First-principles data

r2SCAN run on CaNiGeSi₂ (I4mm) finished: E_form = -0.47 eV atom⁻¹
r²SCAN+D3(BJ)-ATM run on VReS₃Te (P3m1) finished: E_form = -0.61 eV atom⁻¹
MACE-MPA-0+D3(BJ) (machine-learned potential) run on Zr2TiS3H3Br3 (Cm) finished: E_form = -1.26 eV atom⁻¹
WC run on SrLaAgGe (F4̄3m) finished: E_form = -0.50 eV atom⁻¹
LDA run on KBaBiI₆ (P312) finished: E_form = -1.41 eV atom⁻¹
r²SCAN+D3(BJ) run on Zn₂SnSiAs₄ (I4̄) (remark: doubtful: it includes the strain energy of another functional's geometry) finished: E_form = -0.25 eV atom⁻¹
LDA run on MgSc2Ir (P4/mmm) finished: E_form = -0.56 eV atom⁻¹
MACE-MPA-0 (machine-learned potential) run on Nb₃V₃C₅N (P4/mmm) finished: E_form = -0.53 eV atom⁻¹
LDA run on SbGa₃N₃As (Cm) (remark: doubtful: it includes the strain energy of another functional's geometry) finished: E_form = -0.08 eV atom⁻¹
PBEsol run on GaAl₃AsSb₃ (Amm2) finished: E_form = -0.15 eV atom⁻¹
OFR2 run on La₂AuAl₇ (P4̄m2) finished: E_form = -0.51 eV atom⁻¹
HSE06 run on Lu₂AuO₂ (I4/mmm) (remark: doubtful: it includes the strain energy of another functional's geometry) finished: E_form = -2.67 eV atom⁻¹
PBEsol run on Ba₂CaSnSeS₃ (Pm) finished: E_form = -1.68 eV atom⁻¹
LDA run on ordered Ga₀.₆Al₀.₄Sb (C2) finished: E_form = -0.17 eV atom⁻¹
r2SCAN run on ScIr₂CuB₂ (Cmmm) finished: E_form = -0.48 eV atom⁻¹
optB86b-vdW run on WZnAl₂ (I4̄m2) finished: E_form = -0.09 eV atom⁻¹